orthorhombic SnGeO4 (010) surface in Cmmm, no. 65, 13.3 Å thin film / PBE+D3 / electron affinity 6.59 eV
orthorhombic tridymite (SiO2) in C222_1, no. 20, (110) surface, 4.4 Å thin film / PBEsol+D3(BJ) / electron affinity 2.95 eV [experimental value: SiO2 (phase not stated): electron affinity 0.9 eV]
trigonal InGaNAs (11-20) surface in P3m1, no. 156, 5.6 Å thin film / revPBE / electron affinity 4.34 eV
rhombohedral Cd2HgZn2S5 (11-20) surface in R3m, no. 160, 4.0 Å thin film / DFT (LDA) / electron affinity 3.98 eV
rhombohedral BiSbSeTe2 in R3m, no. 160, two-dimensional crystal, 1 ML / PBE+D3(BJ) (remark: doubtful) / electron affinity 4.37 eV
GaTe, two-dimensional crystal / HSE06@PBE / electron affinity 3.23 eV
chalcopyrite ZnSnAs2 (110) surface, 10.3 Å thin film / optB88-vdW / electron affinity 4.53 eV
rhombohedral PbCdSSe (11-20) surface in R3m, no. 160, 8.5 Å thin film / PBE0@PBE / electron affinity 3.05 eV
orthorhombic HInO2 (100) surface in Pmn2_1, no. 31, 9.8 Å thin film / revPBE+D3(BJ) / electron affinity 4.41 eV
K2Au2GeSe4, (010) film, about 10 Å thick (on the ordered crystal's own axes) / HSE06@PBE / electron affinity 3.46 eV
half-Heusler ScNiSb (110) surface in F-43m, no. 216, 14.9 Å thin film / DFT-PBEsol / electron affinity 3.85 eV
chalcopyrite MgSiN2 (110) surface, 4.9 Å thin film / PW91 / electron affinity 3.06 eV
hexagonal Zn2SSe (10-10) surface in P6_3mc, no. 186, 10.3 Å thin film / DFT-PBE / electron affinity 4.00 eV
rhombohedral ZnSiN2 (11-20) surface in R-3m, no. 166, 7.1 Å thin film / DFT-PBE (remark: doubtful: the cell's symmetry or starting geometry may have kept it from a lower structure) / electron affinity 4.40 eV
CoAs2 in P21/c, (010) surface, 11.6 Å film / DFT-PBEsol / electron affinity 4.87 eV
orthorhombic WMoSe4 in Pmma, no. 51, two-dimensional crystal, 2 monolayers / HSE06@PBE / electron affinity 3.52 eV
monoclinic CuGaBr4 in P2/m, no. 10, two-dimensional crystal, 1 ML / DFT (LDA) / electron affinity 5.03 eV
monoclinic Ti2S3Se in Cm, no. 8, two-dimensional crystal, 3 monolayers / PBE+D3(BJ) (remark: doubtful) / electron affinity 5.85 eV
monoclinic SnSSe in Cm, no. 8, two-dimensional crystal, 1 ML / r2SCAN+D3(BJ) (remark: doubtful) / electron affinity 5.23 eV
Pb2O3 in P21/c, (010) surface, 11.5 Å film / DFT (LDA) / electron affinity 4.48 eV
anatase HfO2 (110) surface in I4_1/amd, no. 141, 4.2 Å thin film / AM05 / electron affinity 2.10 eV [experimental value: HfO2 (phase not stated): electron affinity 2.5 eV]
cubic Li2S (110) surface, 4.0 Å thin film / rSCAN / electron affinity 1.70 eV
SnGeSb2Te5 in Cm, (010) surface, 12.4 Å film / DFT-HSE06 / electron affinity 4.01 eV
AlCl3 in C2/m, sheet, 1 layer / rSCAN / electron affinity 2.06 eV
monoclinic Sb4S3Te3 in Cm, no. 8, two-dimensional crystal, 1 ML / r2SCAN+D3(BJ)-ATM (remark: doubtful) / electron affinity 4.83 eV
zinc-blende AlAs in F-43m, (110) surface, 10.1 Å film / DFT (LDA) / electron affinity 4.76 eV [experimental value: AlAs (F-43m): electron affinity 3.5 eV (300 K)]
monoclinic Hf3ZrS5Se3 in Pm, no. 6, two-dimensional crystal, 2 monolayers / r2SCAN+rVV10 / electron affinity 5.24 eV
rhombohedral MgZnSe2 (11-20) surface in R3m, no. 160, 8.2 Å thin film / PBE0@PBE / electron affinity 3.06 eV
orthorhombic Cd2ZnS2Se (010) surface in Imm2, no. 44, 8.3 Å thin film / DFT-PBE / electron affinity 4.27 eV
SnGeS2Se2 in Cm, sheet, 1 layer / revPBE+D3(BJ) / electron affinity 5.64 eV
W2MoS3Se3, sheet / DFT-HSE06 (remark: doubtful) / electron affinity 3.55 eV
orthorhombic CsO3Cl (100) surface in Pmn2_1, no. 31, 16.4 Å thin film / DFT-r2SCAN / electron affinity 0.81 eV